Ba4Nb2O9 in P321 by hybrid DFT (HSE06) → calculated smallest valence-to-conduction band separation at the same k-point 5.24 eV, calculated band gap with SOC 5.18 eV
(0001)-oriented YSb₃Te₆ surface in R3m by r2SCAN+rVV10 → E_surf 0.2 J/m²
CaSc₁₆Al₄₇ in I4/mmm by DFT (r2SCAN) → formation energy from the elements -0.4 eV/atom
ordered MgSe₀.₂S₀.₈ in I4/mmm by r2SCAN+rVV10 → modulus of rigidity 56 GPa, Young's modulus (Y) 136 GPa